| formula | symmetry | system | theory | remark | work function [eV] | measured |
|---|---|---|---|---|---|---|
| CCr$_{2}$Ga MAX phase | #194 | (10$\bar{1}$0) surface, 4.9 Å thick layer | DFT (r2SCAN) | doubtful | 4.55 | - |
| NZr$_{2}$ | #136 | (001) surface, 6.5 Å thick layer | DFT (PBE) | - | 3.03 | - |
| NW | #186 | (10$\bar{1}$0) surface, 5.0 Å thick layer | DFT (r2SCAN) | - | 4.89 | NW (phase not stated): work function = 5 eV (capacitor top electrode material) |
| MoReS$_{2}$Te$_{2}$ | #44 | (110) surface, 5.1 Å thick layer | DFT (PBE) | - | 4.62 | - |
| SSeTa$_{4}$ | #99 | (110) surface, 4.7 Å thick layer | DFT (PBEsol) | - | 4.08 | - |
| MoW$_{2}$ | #12 | (100) surface, 9.5 Å thick layer | DFT (PBE) | - | 4.05 | - |
| MnP-type CoP | - | (001) surface, 8.2 Å thick layer | DFT (PBE) | - | 4.85 | - |
| NbZr | #11 | (001) surface, 5.7 Å thick layer | DFT (PBE) | - | 3.35 | - |
| Ge$_{2}$LaTi | #63 | (001) surface, 4.1 Å thick layer | DFT (r2SCAN) | - | 3.19 | - |
| TaTe$_{2}$ | #194 | sheet, 1L nanosheet | DFT (PBE) | - | 4.85 | - |
| Fe2CoPd | P4/mmm | (110) surface, 3.8 Å film | DFT (PBE) | - | 4.62 | - |
| MgCo2 | P63/mmc | (10-10) surface, 4.1 Å film | DFT (PBEsol) | - | 3.85 | - |
| GeNbSiTi | #8 | (010) surface, 9.1 Å thick layer | WC | - | 4.25 | - |
| TaNbSe8 | P422 | (100) surface, 6.0 Å film | DFT-LDA | - | 4.75 | - |
| AuPd | #166 | (11$\bar{2}$0) surface, 8.4 Å thick layer | rSCAN | - | 5.12 | - |
| orthorhombic GeNi | #62 | (010) surface, 6.9 Å thick layer | DFT-LDA | - | 4.89 | - |
| EuGe2-type CaSi2 | P-3m1 | (11-20) surface, 11.6 Å film | DFT-LDA | - | 4.12 | - |
| Fe$_{6}$Ge$_{4}$Li | #166 | (0001) surface, 12.7 Å thick layer | DFT (PBE) | not the ground state | 4.68 | - |
| TaWO4 | - | (100) film, about 10 Å thick ({110} on the underlying tetragonal axes), with S for the outermost O | DFT (PBE) | - | 4.60 | - |
| Ge$_{4}$S$_{4}$SeTe$_{3}$ | - | sheet | DFT-LDA | doubtful | 4.88 | - |
| WP2 | Cmc21 | (010) surface, 22.4 Å film | DFT (PBEsol) | - | 4.97 | - |
| HfZrCO | R3m | (11-20) surface, 4.9 Å film | DFT (PBEsol) | - | 3.56 | - |
| Ag$_{2}$AlMg | #225 | (110) surface, 6.9 Å thick layer | PBE+D3 | - | 4.25 | - |
| TaRuO4 | Cmmm | (100) surface, 12.8 Å film | DFT-LDA | - | 4.95 | - |
| bcc In | - | (001) surface, 7.4 Å thick layer | LDA+SOC | - | 4.37 | In (tetragonal, I4/mmm): work function = 4.12 eV |
| FeSi-type RuSi | #198 | (001) surface, 21.3 Å thick layer | PW91 | - | 4.71 | - |
| AuHf$_{2}$ | - | (001) film, film thickness ~12 Å | DFT (PBEsol) | - | 4.12 | - |
| WMoS4 | - | Ga substituting for W in a sheet, 25% Ga | DFT (PBE) | - | 5.59 | - |
| CsMn$_{2}$P$_{2}$ | #139 | (101) surface, 11.1 Å thick layer | DFT (PBEsol) | - | 3.76 | - |
| CuAl4 | C2/m | (001) surface, 17.8 Å film | DFT (PBE) | - | 4.22 | - |
| CoFe$_{2}$ | - | (010) film, ~8 Å thick ({110} of the parent cubic lattice) | DFT (r2SCAN) | - | 4.96 | - |
| Hf$_{4}$SnZn | #12 | (010) surface, 5.4 Å thick layer | DFT-LDA | - | 3.55 | - |